Computed values

- monoclinic SnZnCu2Se3Te (space group Cm, monoclinic): SevenNet-l3i5 (machine-learned potential) V/N 25 Å3/atom
- trigonal Sr4Ag4AsPBi2 (space group P3m1, trigonal): DFT-PBEsol formation energy -0.7 eV per atom